DFT results

According to GGA-PBEsol, Sb_Te (site 2 of 3) in a sheet of Hf2TaS3Te3 (1 in every 9 substituted) has an electronic DOS in a window of about ±0.4 eV centered on the Fermi energy of 0.388 states/eV per atom.
According to r2SCAN-L, PbSe (Cmcm) has a computed energy band gap of 0.2 eV. When PbSe (phase not stated) is measured, the band gap is 0.26 eV (300 K, thermal band gap).
At the PET-MAD-S 1.6 (machine-learned potential) level, V_Nb^{×} in NbMoN (P4/nmm) (supercell size: 24 atoms, reference: pure elements) shows a formation energy E_f of 3.2 eV.
At the GGA-PBEsol level, AuGaSe2 (Pna2_1) (remark: without LO-TO splitting) shows an ω_max(Γ) of 258 1/cm.
According to MACE-MPA-0 (machine-learned potential), a neutral Xe interstitial in MgIn2SnO6 (R3) (40-atom cell, from the pure elements) has a formation energy E_f of 8.3 eV.
According to r²SCAN, AgSnBi(100) (I4mm) (slab thickness = 8.4 Å) has an electronic DOS in a window of about ±0.2 eV centered on the Fermi energy of 0.476 states/eV per atom.
At the HISS level, ScGa2AlO6(001) (C2/c) (slab thickness = 10.3 Å) (remark: doubtful: it includes the strain energy of another functional's geometry) shows an E_surf of 1.5 J m⁻².
According to r2SCAN+D4, AgCu2Al4 (Fmm2) has an electronic DOS in a window of about ±0.4 eV centered on the Fermi energy of 0.335 states/eV per atom.
At the r2SCAN-L level, RuSn2 (I4/mcm) shows an electronic DOS in a window of about ±0.4 eV centered on the Fermi energy of 0.645 states/eV per atom.
At the LDA level, the (100) surface of Zr3SiN (Cmcm) (3.4 Å film) shows an electronic DOS in a window of about ±0.2 eV centered on the Fermi energy of 0.918 states/eV per atom.
At the GGA-PBEsol level, Li2MnF5 (P-1) (remark: doubtful) shows a computed maximum bandgap in the neighbourhood of the Fermi energy of 1.201 eV.
At the r²SCAN level, Mn_Bi in Mg4Ag5Bi (P4/mmm) (1 in every 4 substituted) (remark: doubtful) shows an electronic DOS in a window of about ±0.4 eV centered on the Fermi energy of 0.247 states/eV per atom.
According to GGA-PBEsol, modified-fluorite RuO2 has an electronic DOS in a window of about ±0.4 eV centered on the Fermi energy of 0.534 states/eV per atom.
According to HSE, Zr4Pt4SnGeSi2 (Pm) has a conduction-band effective mass of 0.89 m0.
According to MVS, B2CS(110) (I-42d) (slab thickness = 5.8 Å) has a computed minimum direct band gap of 1.923 eV.
According to vdW-DF, PtPd3As (C2/m) has an electronic DOS in a window of about ±0.4 eV centered on the Fermi energy of 0.498 states/eV per atom.